Calculated properties

We ran DFT (r2SCAN) on orthorhombic Ga2Na in Imma, #74 and found that its mass per unit volume is 4.43 g/cm3, its cohesion energy is 2.45 eV/atom and its DOS at the Fermi level is 0.39 per eV per atom.
We ran DFT (r2SCAN) on hexagonal IrReB4 in P-6m2, #187 and found that its mass per unit volume is 12.71 g/cm3, its decomposition energy ΔE_d (compound minus competing phases) is 23 meV per atom, its cohesion energy is 6.86 eV/atom and its DOS at the Fermi level is 0.22 per eV per atom.
When cubic TcNbSb in F-43m, #216 is calculated with DFT (r2SCAN), the mass per unit volume is 8.61 g/cm3, the cohesion energy is 5.22 eV/atom and the DOS at the Fermi level is 1.184 per eV per atom.
When orthorhombic BiAuAs6P8 in Pnma, #62 is calculated with DFT (r2SCAN), the mass per unit volume is 4.70 g/cm3, the decomposition energy ΔE_d (compound minus competing phases) is 18 meV per atom and the cohesion energy is 3.15 eV/atom.
Experiment gives SnTl4S3 (P4/ncc) a density of 7.85 g/cm³ (directly measured density). When tetragonal SnTl4S3 in I4/mcm, #140 is calculated with r2SCAN+rVV10, the mass per unit volume is 8.31 g/cm3, the decomposition energy ΔE_d (compound minus competing phases) is 89 meV per atom, the cohesion energy is 3.12 eV/atom and the DOS at the Fermi level is 0.00 per eV per atom.
We ran DFT (PBEsol) on C15 V2Ta in Fd-3m, #227 and found that its mass per unit volume is 10.72 g/cm3 and its DOS at the Fermi level is 1.74 per eV per atom.
When tetragonal ZrCs2I2Cl4 in I4/mmm, #139 is calculated with r2SCAN+rVV10, the mass per unit volume is 3.94 g/cm3, the decomposition energy ΔE_d (compound minus competing phases) is 15 meV per atom and the cohesion energy is 3.82 eV/atom.
In the lab, MoO3 (Pnma) shows a density of 4.696 g/cm³ (299 K). We ran r2SCAN+D4 on MoO3 in R3m and found that its mass per unit volume is 4.23 g/cm3.